Computed values

Within r²SCAN+rVV10, the band of the antisymmetric N-H stretch of NH2 bonded to Si (one mode per cell) at the reacting site before the step N-H* + N-HfCl3* → (N)2HfCl2* + HCl (earlier: HfCl4 binds at N-H and loses Cl as HCl) on β-Si3N4(0001) with 6.0 NH2 and 6.0 NH per nm² (1.5 nm² cell) is found to have an average interatomic distance in the bonds that stretch of 1.008 Å and a longitudinal Cartesian force constant between the bonded atoms of 43.1 eV/Å².

Within LDA, orthorhombic antipolar ZrO<sub>2</sub> (space group No. 61, Pbca) containing lanthanum on 6.25% of its cation sites and charge-balancing oxygen vacancies on 1.56% of its O sites (clamped to the polar phase's (111) plane at +2% biaxial strain, in its own lowest orientation, one quasi-random Zr30La2O63 cell) (remark: not checked against measurements) is found to have a smallest of the three pseudocubic lattice parameters of 5.062 Å, an intermediate pseudocubic lattice parameter of 5.106 Å and a largest pseudocubic lattice parameter of 5.271 Å.

BCl<sub>3</sub> adsorbate on a clean InAs(110) substrate (coverage 0.64 per nm², intact) was studied in RPBE-D3//r²SCAN+rVV10 (remark: the same calculation in r2SCAN+rVV10 missed its lab check), where its adsorption energy, negative when adsorption is favourable equals -0.92 eV.

Within r2SCAN, the B<sub>Mg</sub>–Sc<sub>Mg</sub> complex in periclase (MgO) (charge +2) (remark: such values missed their lab check) is found to have an initial-state O 1s core-level binding-energy shift relative to the perfect crystal, averaged over 2 atoms 1.7 Å from the defect center of 0.58 eV, an initial-state O 1s BE shift vs. pristine bulk (one atom, 1.9 Å from defect center) of 2.54 eV, an initial-state O 1s BE shift vs. pristine bulk (one atom, 2.6 Å from defect center) of 1.16 eV, an initial-state ΔE<sub>B</sub>(O 1s), defective minus perfect crystal, for a single atom 2.7 Å from the defect centre (lower signed value of 2 site types there) of -0.08 eV, an O 1s BE(defective) − BE(pristine), initial state only, 2-atom mean for the higher-valued of 2 kinds of site at 2.7 Å from the defect centre of 2.49 eV and an initial-state O 1s BE shift vs. pristine bulk (one atom, 3.0 Å from defect center) of 1.02 eV.